{"compound": "LaNiGa", "space_group": "P63/mmc, hexagonal", "method": "r²SCAN", "lattice parameter along the a axis [Å]": 4.267, "c-axis length [Å]": 8.108}